Simulation summary

Ag9In5 (space group P3m1, trigonal) by MS2 (remark: doubtful) → density of states within about 0.4 eV of the Fermi level 0.317 states/eV per atom
Y6Ni2LiCu3Al6 (space group P-6, hexagonal) by optPBE-vdW → density of states within about 0.4 eV of the Fermi level 0.760 states/eV per atom